Simulation summary

An O atom (neighbours Ga at 1.82 Å (which has 4 O), In at 2.08 Å (4 O), In at 2.18 Å (6 O); 2.75 Å from the defect) at an O vacancy (charge +1; the missing O was bonded to 1 In, 1 Ga and 1 Zn; nearest metals In at 1.8 Å, Zn at 2.1 Å, Ga at 2.8 Å, In at 3.0 Å and Ga at 3.3 Å) in reduced-density amorphous InGaZnO4 (ρ = 5.24 g cm⁻³) was studied in LAK on r2SCAN geometries (remark: a learned potential made the glass; this form is never the stable one in HSE06), where its net s spin on the atom (in its PAW sphere) equals 0.006 electrons and its net p spin on the atom (in its PAW sphere) equals 0.062 electrons.